reaction CH3NCCH* + O* → CH2NCCH* + OH* on the Ru(10-11) surface | rev-vdW-DF2 | stretched C-H bond length in the TS geometry (bond breaking) 1.60 Å | forming H-O bond distance at the TS 1.11 Å | modulus of the imaginary harmonic frequency of the transition structure on a rigid slab 786 cm^-1 | transition-state net Bader charge of the adsorbate -1.38 e | ZPE(TS) − ZPE(reactant state) -0.15 eV